PbBi2O6 in P-31m
functional: DFT-r2SCAN
hole effective mass (harmonic mean over directions): 0.614 mₑ

rhombohedral La₂NiAlO₆ in No. 148, spin-unpolarized
functional: DFT-r2SCAN
a: 5.406 Å
length of lattice vector c: 13.14 Å
density: 6.885 g/cm3
mean nearest-neighbour (NN) spacing: 2.021 Å

rhombohedral Pb₄HgS₅ in No. 166
functional: PET-MAD-S 1.6 (machine-learned potential)
enthalpy of formation: -0.58 eV/atom

TiFeN in P4/nmm, spins 90° spiral
functional: AM05
magnetic moment: 0.00 μB/atom

YInCl6 in C2/c
functional: vdW-DF-cx
conduction-band effective mass: 1.10 mₑ

orthorhombic C₄H₁₆Cl₆N₂Pt in No. 71, P = 2 GPa
functional: HSE06+D3
calculated bandgap energy: 3.56 eV

C3H3BrO2 in Cmc21
functional: HSE06+D3
calculated direct gap E_g,dir: 4.217 eV
median optical transition energy: 10.48 eV

orthorhombic PdAg₂Se in No. 63
functional: MACE-MPA-0 (machine-learned potential)
average volume per atom: 19.1 Å3/atom

triclinic ordered Cs₂Sr₀.₅Ca₀.₅MgBi₂ in No. 1
functional: sX-LDA
calculated bandgap energy: 0.75 eV

Pb3Zn3S2Se4 in Cm
functional: MACE-MPA-0 (machine-learned potential)
lowest optical phonon frequency at Γ (imaginary shown as negative): 11.13 1/cm

Fe13Ge3 in Pm-3m, -0.75% uniaxial strain along [110]
functional: DFT-PBEsol
magnetic moment: 1.53 μB/atom

rhombohedral Cd₇Se₆Te in No. 160
functional: MACE-MPA-0 (machine-learned potential)
second-order elastic constant C44: 11.18 GPa
Poisson's ratio (Hill): 0.349
polycrystalline P-wave velocity: 3.240 km/s
aggregate shear-wave velocity V_S: 1.560 km/s
θ_D from elastic constants: 165.9 K

Zr2Re2STe7 in P3m1
functional: DFT-r2SCAN
mean density of states in a window of roughly ±0.4 eV centred on E_F: 0.535 states/eV per atom

rhombohedral Ca₂TaSnO₆ in No. 146
functional: MS-PBEl
mean density of states in a window of roughly ±0.2 eV centred on E_F: 0.281 states/eV per atom

rhombohedral InAsS₂ in No. 166
functional: MACE-MPA-0 (machine-learned potential)
lowest optical phonon frequency at Γ (imaginary shown as negative): -95.60 1/cm

LaNiAs2 in P4/nmm, +1% biaxial strain in the (001) plane
functional: DFT-HSE06
mean density of states in a window of roughly ±0.2 eV centred on E_F: 0.384 states/eV per atom
E_strain: 1.924 meV/atom
average of the two in-plane principal stresses (tension taken as positive): 1.580 GPa

orthorhombic MgIr₂Pb₂ in No. 59, keeping the MgIr₂Sn₂ lattice
functional: DFT-r2SCAN
mean nearest-neighbour (NN) spacing: 2.696 Å
mean distance between the Pb site and its first-shell neighbors: 2.901 Å

rhombohedral PbHg₂MgTe₄ in No. 160
functional: DFT-r2SCAN
calculated bandgap energy: 0.47 eV

trigonal FrCsNaSb in No. 164
functional: B1WC
calculated direct gap E_g,dir: 1.076 eV

cubic GaFe in No. 221
functional: DFT-PBEsol
calculated bandgap energy: 0.00 eV

HfGe in Pnma
functional: DFT-r2SCAN
θ_D from elastic constants: 314.7 K

rhombohedral Fe₂Co₂Pd₃ in No. 160, biaxial ε_∥ = +2.4%, (0001) plane
functional: DFT-HSE06
calculated bandgap energy: 0.00 eV

triclinic C₈H₂₈F₆N₂O₄V₂ in No. 2, P = 2 GPa
functional: r2SCAN+D3(BJ)
max. atomic spin moment m_s: 0.790 μB

spinel Ge₂SiN₄, biaxial ε_∥ = -2.25%, (001) plane
functional: DFT-PBEsol
lowest optical phonon frequency at Γ (imaginary shown as negative): 136.5 1/cm
⟨ε_∞⟩: 6.178
directionally averaged long-wavelength refractive index: 2.486